Calculated properties

Calculations on the etch step (*Si)2(*SiH)Si(OH) + HF(g) + HF(g) → (*Si)2(*SiH)SiF + HF(g) + H2O(g) (HF replacing OH, with a second HF as the proton's relay) on Si(100)-(2×1) bearing one H and one OH per dimer, with the OH groups lined up along one side of the row (surface area of 1.18 nm² per cell) with RPBE//r2SCAN+rVV10 (remark: r2SCAN+rVV10 missed its lab check on barriers; a barrierless path may exist; a higher saddle may lie on the way; the saddle covers only a later part of the step; the saddle covers only part of the step) yield a reverse activation energy from the adsorbed products of 0.65 eV.

With detailed balance with unit sticking on optB88-vdW//rev-vdW-DF2, we obtain for MoO₂F₂ on the (110) surface of molybdenum (remark: the same calculation in rev-vdW-DF2 missed its lab check on binding energies) a common logarithm of the desorption rate coefficient k_des in s⁻¹ at 200 °C of -25.1, a common logarithm of the desorption rate coefficient k_des in s⁻¹ at 300 °C of -17.6 and a common logarithm of the desorption rate coefficient k_des in s⁻¹ at 400 °C of -12.4.

With a collision-limit estimate on ωB97M(2)//PBE0-D3(BJ), we obtain for the gas-phase reaction Rh(iPr-amd)3 → Rh(iPr-amd)2 + iPr-amd (iPr-amd: N,N'-diisopropylacetamidinato) (remark: not checked against measurements) a common logarithm of an upper bound on the high-pressure-limit rate constant in s⁻¹ at 200 °C of -8.6, a common logarithm of an upper bound on the high-pressure-limit rate constant in s⁻¹ at 300 °C of -3.0 and a common logarithm of an upper bound on the high-pressure-limit rate constant in s⁻¹ at 400 °C of 0.9.

Calculations on Cr on Hf's site in monoclinic HfO2 (P21/c) (net spin 1 μB at charge +1 and 2 μB at charge 0) with HSE06 hybrid DFT yield a ΔQ in the one-dimensional configuration coordinate diagram (+1/0) of 3.14 amu^½ Å and a max. atomic displacement, +1/0 of 0.22 Å.